Computed values

RPBE at r2SCAN's lattice run on wurtzite ZnO (space group P6_3mc, No. 186), N-N pair (NO–NO), charge -1, Cs symmetry finished: mean N–Zn distance over 4 neighbors of the defect N with the shorter nearest-Zn distance = 1.931 Å, mean N–Zn distance over 4 neighbors of the defect N with the longer nearest-Zn distance = 1.928 Å
PBEsol at r2SCAN's lattice run on zinc-blende ZnSe (space group F-43m, No. 216), vacancy-N pair (VSe–NSe), charge -1, Cs symmetry (remark: the structure may be metastable in r2SCAN) finished: mean bond length d_N–Zn from the defect N to its 4 nearest Zn atoms (64-atom host supercell, 1×1×1 k-mesh) = 1.964 Å